DFT-r2SCAN run on HfZr2N4 (space group I-42d) finished: bulk modulus B0 = 202 GPa
DFT-r2SCAN run on Sr5Ga2 (space group No. 15) finished: bulk modulus B0 = 19 GPa
r2SCAN+U+rVV10 run on Bi2CuFeO6 (space group R3) finished: shear modulus G = 60 GPa, Young's modulus (Y) = 156 GPa
DFT-r2SCAN run on TiAu4 (space group No. 87) finished: atomic volume = 17.0 Å^3/atom